First-principles data

compound	space group	functional	volume per atom [Å^3/atom]
Ga2La2BaAs4	Pc, monoclinic	r²SCAN	27.9
Mo2YN3	P4/mmm, tetragonal	r²SCAN	12.2